First-principles data

bare Cu(111) versus amorphous SiO2 with 4.1 OH per nm², initial uptake of (cyclopentadienyl)tris(dimethylamido)hafnium after the inhibitor hexanethiol (100 Pa; a full layer wherever it stays), precursor at 10 Pa | transition-state theory on r2SCAN+rVV10 (no better than guessing on published processes) (remark: this method missed its lab check on sticking probabilities; first steps on ideal surfaces, not a film's selectivity; one patch of a glass that a learned potential made; the limits are for a further step that takes 1 s or no time; the slab has a lower form; this approach missed its lab check on selectivity; uptake on Cu(111) is rough) | lower bound on the uptake rate on Cu(111) relative to that on SiO2 at 150 °C, as log10: -55.5 | lower bound on the uptake rate on Cu(111) relative to that on SiO2 at 250 °C, as log10: -46.7 | upper limit of log10 of the uptake rate on Cu(111) over that on SiO2 at 150 °C: -47.6 | upper limit of log10 of the uptake rate on Cu(111) over that on SiO2 at 250 °C: -39.7